When a (11-20) slab of Fe3CoNi intermetallic (R3m) (6.1 Å thin film) is calculated with DFT-r2SCAN (remark: not the ground state), the density of states within about 0.2 eV of the Fermi level is 0.749 states/eV per atom, the spin polarisation near the Fermi level is -56.78 % and the largest spin moment on one atom is 3.171 μB.
When the (110) surface of Hf5Ru4Co (P4/mmm) (9.1 Å film) is calculated with DFT-r2SCAN, the density of states within about 0.2 eV of the Fermi level is 0.516 states/eV per atom.
We ran mBEEF on MgZr2Pt (P4mm) and found that its density of states within about 0.2 eV of the Fermi level is 0.494 states/eV per atom and its mean Fermi velocity is 5.056 10⁵ m/s.
We ran rev-vdW-DF2 on a (100) slab of palladium indium germanide (Pd5In2Ge) (Pbam) (8.4 Å thin film) and found that its density of states within about 0.2 eV of the Fermi level is 0.387 states/eV per atom.
When a (11-20) slab of titanium indium sulfide (Ti3InS6) (R-3) (11.6 Å thin film) is calculated with rev-vdW-DF2, the density of states within about 0.2 eV of the Fermi level is 0.405 states/eV per atom.
When marcasite-type RuN2 is calculated with optPBE-vdW, the density of states within about 0.2 eV of the Fermi level is 0.429 states/eV per atom.
We ran GAM on the (110) surface of Pd2NiAu (P4/mmm) (5.9 Å film) and found that its density of states within about 0.2 eV of the Fermi level is 1.393 states/eV per atom, its spin polarisation near the Fermi level is -78.06 % and its largest spin moment on one atom is 1.004 μB.
When NbW4Mo (Cmm2) is calculated with DFT-HSE06, the density of states within about 0.2 eV of the Fermi level is 0.355 states/eV per atom.
When a (110) slab of Zr4WZn3 intermetallic (P4/mmm) (7.1 Å thin film) is calculated with DFT-PBEsol, the density of states within about 0.2 eV of the Fermi level is 1.150 states/eV per atom.
When a (101) slab of ZrTa2Al4 intermetallic (I4/mmm) (12.6 Å thin film) is calculated with DFT-r2SCAN, the density of states within about 0.2 eV of the Fermi level is 0.500 states/eV per atom.
We ran DFT-HSE06 on MgLaPt intermetallic (P4/nmm) and found that its density of states within about 0.2 eV of the Fermi level is 0.517 states/eV per atom.
When a (100) film of CaZn2Al2 (about 8 Å thick, with Ge for the outermost Al) is calculated with DFT-PBEsol (remark: doubtful), the density of states within about 0.2 eV of the Fermi level is 0.335 states/eV per atom.